Within r²SCAN-D4//ωB97X-D3(BJ), the gas-phase ion-pair formation e⁻ + SeMe(SMe) → Se(SMe)⁻ + CH3⁺ + e⁻ (remark: not checked against measurements) is found to have a minimum energy thermochemically required for the reaction at 0 K of 10.49 eV.
Within ωB97M-V//ωB97X-D3(BJ), the polar dissociation of gaseous SiCl₃(NiPr₂) under electron impact (negative ion: SiCl₃⁻, positive ion: rearranged NiPr₂⁺) (remark: not checked against measurements) is found to have a minimum energy thermochemically required for the reaction at 0 K of 6.26 eV.
Within PBE0-D3(BJ)//ωB97X-D3(BJ), electron-impact ion-pair formation from gas-phase Ge(SH)₂ yielding Ge(SH)⁺ and SH⁻ (remark: not checked against measurements) is found to have a minimum energy thermochemically required for the reaction at 0 K of 8.47 eV.
the gas-phase dissociative electron attachment e⁻ + Ge(OMe) → Ge⁻ + OCH3 was studied in PBE0-D3(BJ)//ωB97X-D3(BJ) (remark: not checked against measurements), where its minimum energy thermochemically required for the reaction at 0 K equals 2.23 eV.
Within CCSD(T)//ωB97X-D3(BJ), the gas-phase dissociative ionization e⁻ + HfClBr3 → HfBr3⁺ + Cl + 2 e⁻ (remark: not checked against measurements) is found to have a minimum energy thermochemically required for the reaction at 0 K of 12.79 eV.
Within CCSD(T)//ωB97X-D3(BJ), gas-phase negative ion formation via e⁻ + ScCl₂I → ScCl₂⁻ + I (remark: not checked against measurements; spin-contaminated) is found to have a minimum energy thermochemically required for the reaction at 0 K of 2.17 eV.
H⁻ formation from gaseous Ge₂H₆ by electron-induced ion-pair dissociation, leaving GeH₂(GeH₃)⁺ was studied in CCSD(T)//ωB97X-D3(BJ) (remark: not checked against measurements), where its minimum energy thermochemically required for the reaction at 0 K equals 10.25 eV.
gas-phase negative ion formation via e⁻ + TaFCl₂ → TaFCl⁻ + Cl was studied in ωB97M-V//ωB97X-D3(BJ) (remark: not checked against measurements; a ground state's spin is unsure; spin-contaminated), where its minimum energy thermochemically required for the reaction at 0 K equals 3.43 eV.
Within r²SCAN-D4//ωB97X-D3(BJ), the WCl₄(C₂H₄)⁺ + O + 2e⁻ channel in electron ionization of gaseous WOCl₄(C₂H₄) (remark: not checked against measurements) is found to have a minimum energy thermochemically required for the reaction at 0 K of 13.87 eV.
the reaction TiF₃(OH)(g) + e⁻ → TiF₃⁻(g) + OH(g) was studied in CCSD(T)//ωB97X-D3(BJ) (remark: not checked against measurements; spin-contaminated), where its minimum energy thermochemically required for the reaction at 0 K equals 3.68 eV.
Within B2GP-PLYP-D3(BJ)//ωB97X-D3(BJ), electron-impact production of O⁺ from gaseous AuO with neutral Au and 2 free electrons in the final state (remark: not checked against measurements; includes a large, rough spin-orbit shift) is found to have a minimum energy thermochemically required for the reaction at 0 K of 15.70 eV.
Within B2GP-PLYP-D3(BJ)//ωB97X-D3(BJ), the gas-phase dissociative electron attachment e⁻ + SbF2Br → SbF2⁻ + Br (remark: not checked against measurements) is found to have a minimum energy thermochemically required for the reaction at 0 K of 1.67 eV.
Within r²SCAN-D4//ωB97X-D3(BJ), the gas-phase dissociative ionization e⁻ + FeCpH(CO) → FeCpH⁺ (rearranged) + CO + 2 e⁻ (remark: not checked against measurements) is found to have a minimum energy thermochemically required for the reaction at 0 K of 9.38 eV.
the gas-phase dissociative ionization e⁻ + WO2(NEtMe)2 → WO(NEtMe)2 + O⁺ + 2 e⁻ was studied in ωB97M-V//ωB97X-D3(BJ) (remark: not checked against measurements), where its minimum energy thermochemically required for the reaction at 0 K equals 20.82 eV.
the gas-phase EI fragmentation pathway Ti(OH)₄ + e⁻ → [Ti(OH)₃]⁺ + OH + 2e⁻ was studied in CCSD(T)//ωB97X-D3(BJ) (remark: not checked against measurements), where its minimum energy thermochemically required for the reaction at 0 K equals 11.95 eV.
Within ωB97M-V//ωB97X-D3(BJ), Cl⁻ formation from gaseous SiFClBr₂ by electron-induced ion-pair dissociation, leaving SiFBr₂⁺ (remark: not checked against measurements) is found to have a minimum energy thermochemically required for the reaction at 0 K of 9.00 eV.